compound	space group	system	theory	remark	result	lab value
GeSn₂	No. 119	-	PET-OMat-S (machine-learned potential)	-	lowest optical-branch frequency at the BZ center (negative for an imaginary mode) 40.31 1/cm	-
TiSSe	-	sheet	GGA-PBEsol	-	lowest optical-branch frequency at the BZ center (negative for an imaginary mode) 126.0 1/cm	-
GeSi₉	No. 82	-	Tersoff (force field)	-	lowest optical-branch frequency at the BZ center (negative for an imaginary mode) 191.4 1/cm	-
Sn3P4	P63/m	-	DFT-LDA	-	lowest optical-branch frequency at the BZ center (negative for an imaginary mode) -141.2 1/cm	-
SrTiN₂	No. 187	-	GGA-PBE	-	lowest optical-branch frequency at the BZ center (negative for an imaginary mode) -619.0 1/cm	-
Bi₃SbSeTe₅	No. 8	-	PET-OMat-S+D3(BJ) (machine-learned potential)	-	lowest optical-branch frequency at the BZ center (negative for an imaginary mode) 32.89 1/cm	-
Al₂PSb	No. 160	-	revTPSS	-	lowest optical-branch frequency at the BZ center (negative for an imaginary mode) 69.06 1/cm	-
AgLiClBr	P3m1	+3% biaxial strain in the (10-10) plane, other dimensions held	PET-OMAD-S (machine-learned potential)	-	lowest optical-branch frequency at the BZ center (negative for an imaginary mode) 42.96 1/cm	-
TlGaS2	-	sheet, -1% biaxial strain in its plane	DFT-LDA	-	lowest optical-branch frequency at the BZ center (negative for an imaginary mode) 46.66 1/cm	-
TaRhCo₂	No. 123	-	GGA-PBE	-	lowest optical-branch frequency at the BZ center (negative for an imaginary mode) 131.6 1/cm	-
InGaSSe	-	two-dimensional (2D) nanosheet, biaxially strained in plane by +0.75%	SevenNet-0 (machine-learned potential)	-	lowest optical-branch frequency at the BZ center (negative for an imaginary mode) 34.11 1/cm	-
CuGaS2	P3m1	-	GGA-PBE	-	lowest optical-branch frequency at the BZ center (negative for an imaginary mode) 61.00 1/cm	-
Ta₃V₃Sb₂	No. 25	-	PET-OMat-S (machine-learned potential)	-	lowest optical-branch frequency at the BZ center (negative for an imaginary mode) 86.09 1/cm	-
C40 MoSi₂	-	-	GGA-PBE	-	lowest optical-branch frequency at the BZ center (negative for an imaginary mode) 190.7 1/cm	-
YPb₃	No. 221	-	DFT-LDA	-	lowest optical-branch frequency at the BZ center (negative for an imaginary mode) 69.08 1/cm	-
BeAu₄S₆	No. 166	-	MACE-MPA-0 (machine-learned potential)	-	lowest optical-branch frequency at the BZ center (negative for an imaginary mode) -200.0 1/cm	-
LiH2OCl	Cmcm	+0.75% biaxial strain in the (100) plane	PET-OMat-S (machine-learned potential)	-	lowest optical-branch frequency at the BZ center (negative for an imaginary mode) 56.43 1/cm	-
Li₂TiWO₆	No. 146	-	PET-OMat-S+D3(BJ) (machine-learned potential)	-	lowest optical-branch frequency at the BZ center (negative for an imaginary mode) 163.6 1/cm	-
GaInAsSb	Pmm2	+2% uniaxial strain along [010], other dimensions held	GGA-PBE	-	lowest optical-branch frequency at the BZ center (negative for an imaginary mode) 51.44 1/cm	-
Ni₈GeSi₇	No. 6	-	GGA-PBE	-	lowest optical-branch frequency at the BZ center (negative for an imaginary mode) 97.13 1/cm	-
hexagonal LaBr₃	No. 176	-	GGA-PBEsol	-	lowest optical-branch frequency at the BZ center (negative for an imaginary mode) 73.12 1/cm; average electronic part of the relative permittivity 4.640; n∞ (orientational average) 2.154; birefringence (ne − no) 0.104	LaBr3 (P63/m): refractive index 2.05 (Ce-doped)
wurtzite GaN	-	+0.75% isotropic strain within the (0001) plane	GGA-PBEsol	-	lowest optical-branch frequency at the BZ center (negative for an imaginary mode) 139.3 1/cm; average electronic part of the relative permittivity 5.894; n∞ (orientational average) 2.428	unstrained GaN (P63mc): electronic permittivity 5.5; unstrained GaN (wurtzite, P63mc): refractive index 2.5
layered hexagonal AlN	-	+1.5% isotropic strain within the (101̄0) plane	GGA-PBE	-	lowest optical-branch frequency at the BZ center (negative for an imaginary mode) 62.05 1/cm; average electronic part of the relative permittivity 4.726; n∞ (orientational average) 2.174	unstrained AlN (P63mc): electronic permittivity 4.6, refractive index 2.2
WAl₃N₄	No. 10	-	PET-OMat-S (machine-learned potential)	-	lowest optical-branch frequency at the BZ center (negative for an imaginary mode) 99.17 1/cm	-
TlI	-	two-dimensional (2D) nanosheet, biaxially strained in plane by +0.5%	GGA-PBEsol	-	lowest optical-branch frequency at the BZ center (negative for an imaginary mode) 20.87 1/cm	-
hexagonal NiSe	No. 194	at p = 5 GPa	r²SCAN	-	lowest optical-branch frequency at the BZ center (negative for an imaginary mode) 114.5 1/cm	-
Li₃PS₄	No. 121	uniaxial strain ε = +2% along [110]	r²SCAN	-	lowest optical-branch frequency at the BZ center (negative for an imaginary mode) 103.7 1/cm	-
SrSnO₂	No. 99	-	SevenNet-l3i5+D3(BJ) (machine-learned potential)	doubtful: it relaxed to a cell whose proportions differ from the given one's by over 8%	lowest optical-branch frequency at the BZ center (negative for an imaginary mode) 120.7 1/cm	-
NiSi₂	No. 225	uniaxial strain ε = -1.5% along [001]	GGA-PBEsol	-	lowest optical-branch frequency at the BZ center (negative for an imaginary mode) 310.0 1/cm	-
ZnSiO₃	No. 12	+3% strain along the [010] axis, no transverse cell relaxation	GGA-PBE	-	lowest optical-branch frequency at the BZ center (negative for an imaginary mode) 58.60 1/cm	-
Y₂Sc₃N₅	No. 12	-	MACE-MPA-0 (machine-learned potential)	-	lowest optical-branch frequency at the BZ center (negative for an imaginary mode) 149.9 1/cm	-
Mg₂ZrTiO₆	No. 123	at p = 5 GPa	CHGNet 0.3.0 (machine-learned potential)	-	lowest optical-branch frequency at the BZ center (negative for an imaginary mode) -324.1 1/cm	-